Computed values

At the r²SCAN level, magnesium-site lithium (LiMg) in magnesium aluminium oxide spinel in Fd$\bar{3}$m shows a Bader charge of the Li atom in charge state -1 of 0.89 e.

According to r²SCAN, the Σ5 (210)[001] symmetric tilt grain boundary in fcc Cu (pulled along its normal at 0 K with the lateral lattice held, 30-site bicrystal 3.6 Å across at its narrowest with boundaries 12 Å apart, 450 eV cutoff, strain counted from the clean bicrystal's length) (remark: not fully relaxed) has a largest interstitial hole radius at 18% strain, measured to the nearest atom centre of 2.9 Å and a largest lateral slip between neighbouring atoms (at 18% strain) of 0.7 Å.

According to B2GP-PLYP-D3(BJ)//ωB97X-D3(BJ), the gas-phase dissociative ionization e⁻ + ZrCpMe → ZrMe + Cp⁺ + 2 e⁻ (remark: not checked against measurements; a ground state's spin is unsure; spin-contaminated) has a minimum energy thermochemically required for the reaction at 0 K of 12.93 eV.

According to r2SCAN+rVV10, one palladium atom on free-standing monolayer 1H-WSe$_{2}$ with a vacancy of one tungsten and three of its selenium neighbours (cut from the upper face) (at its most stable site) has a vertical displacement from the sheet midplane, upward positive of -0.45 Å, a Q$_{B}$(Pd) of -0.10 e, a Hirshfeld spin population of Pd, N↑ − N↓ of 0.00 μ_B, a total magnetic moment of 0 μ_B, a r$_{min}$(Pd–Se) of 2.43 Å and a r$_{min}$(Pd–W) of 2.95 Å.

At the LAK level, Ga2 Lu1 Ni1 in Cmcm (r2SCAN-optimized geometry with lattice parameters a < c < b) shows a Fermi velocity averaged over the Fermi surface of 6.11 ×10⁵ m/s.

At the PBEsol + Landauer transport level, the hcp Ru(0001) / 15.9 O atoms per nm² / fcc Rh(111) junction (listed from the bottom up, strained by up to 0.3%, close-packed rows parallel) (remark: the same calculation in r2SCAN missed its lab check on sharp joins of pure metals; an idealized interface) shows an areal resistance of 0.707 fΩ m², a mean electron reflectivity seen from the lower Ru of 52.3 %, an electron reflection coefficient R (mean), top Rh side incidence of 62.6 % and an area-normalized Landauer conductance of 0.8129 ×10¹⁵ S/m².

According to GGA-PBEsol, Sb substituting for Si at the coincidence interface of Si-terminated CoSi2(111) with N-terminated WC-type TaN(0001) (one solute atom per 0.86 nm², matched at 7:12 surface cells, rotated by 10.9°, TaN strained by -2.2% and -2.2%) (remark: not checked against measurements; an idealized interface, with no sites tried inside the TaN; a lower structure may exist; the clean interface may be only metastable) has a minimum segregation energy over all sites, relative to a substitutional site in bulk CoSi$_{2}$ (negative if bound) of -0.74 eV.

According to rev-vdW-DF2//r2SCAN+rVV10, the etch reaction FeCl2(s) + 2 PMe3(g) → FeCl2(PMe3)2(g) of FeCl$_{2}$ bulk phase in C2/m (remark: only r2SCAN+rVV10 has a lab check's verdict) has a net reaction energy per atom removed of -0.73 eV.

At the HSE level, V_O defect in a stack of m-ZrO$_{2}$(010) sandwiched between TiN(001) electrodes, with added O at an areal density of 5.5 nm⁻² (interface 2, m-ZrO$_{2}$ side, 9.4 Å from the electrode's surface plane, site bonded to 3 Zr, 9.2×10¹³ /cm²) (remark: one site in one model; another charge is nearly as low) shows a charge state at the electrode Fermi level of 2 e, a defect-induced gain in Bader electrons of the electrode of 0.78 and a minimum Zr–Zr separation across the vacancy of 3.66 Å.

At the ωB97M-V//ωB97X-D3(BJ) level, the product complex of the gas-phase ligand exchange WOCl4 + Al(N(CH3)2)3 → WO(N(CH3)2)Cl3 + Al(N(CH3)2)2Cl (singlet state) (remark: not checked against measurements) shows a 298 K enthalpy referenced to the isolated reactants of -181.7 kJ/mol.

At the ωB97M-V//ωB97X-D3(BJ) level, gaseous LaI2 (name: lanthanum diiodide) (remark: not checked against measurements; probably a little low, as the bonds to iodine come out too short) shows an E(neutral) − E(anion) with both at the neutral equilibrium geometry of 1.30 eV and an anion vertical detachment energy of 1.65 eV.

According to HSE06 on r2SCAN+rVV10 geometries, wurtzite Al$_{0.67}$Sc$_{0.33}$N with 8.33% Y on the cation sublattice ((0001) film biaxially strained by 0%, one Al$_{28}$Sc$_{16}$Y$_{4}$N$_{48}$ SQS, P reversal in 48 f.u., lowest path found, path unconstrained) has a theoretical band gap (at the transition state) of 3.7 eV.

According to LDA, GaN:Yb (33.3 cat%), layered hexagonal structure with the layers fixed flat (fully relaxed Ga$_{32}$Yb$_{16}$N$_{48}$ supercell, one special quasi-random structure) (remark: not checked against measurements) has a unit-cell dimension a of 3.490 Å and a unit-cell dimension along the c axis of 4.645 Å.

According to r2SCAN+rVV10, the etch step Br2(g) → Br (on 1 Ge) + Br (on 1 Si) (Br2 breaking its Br-Br bond) on bare Si0.5Ge0.5(100), with buckled dimers (p(2×2)) (supercell cross-section 1.22 nm²) (remark: not checked against measurements; no saddle was found; one random arrangement of the alloy) has an activation energy E$_{a}$ referenced to the path's starting point of 0.00 eV.

At the HSE06 on r2SCAN geometries level, an In atom (bonded to 6 O; 3.10 Å from the defect) at an O vacancy holding one H (charge +1; as H on metal; the missing O was bonded to 1 In and 2 Ga; nearest metals Ga at 1.8 Å, Ga at 2.2 Å, In at 2.3 Å, In at 3.2 Å and Ga at 3.2 Å) in indium gallium oxide (amorphous, 3 In per 1 Ga) (remark: such values missed their lab check, which had only other elements; a learned potential made the glass) shows an indium-115 quadrupolar coupling C_Q of -307 MHz.

According to r²SCAN, a substitutional gold dopant (AuSi) in elemental silicon (total magnetic moment 1 μB for q = 0 and 0 μB for q = -1) (remark: the spin is unsure; such energies were too low in their lab check) has a vertical PL energy, conduction band electron captured by the defect at q = 0 of 0.21 eV, a vertical photoionisation energy for electron release from charge state -1 of 0.38 eV, a vertical emission energy for radiative hole capture at charge state -1 of 0.39 eV and a vertical photoionisation energy for hole release from charge state 0 of 0.56 eV.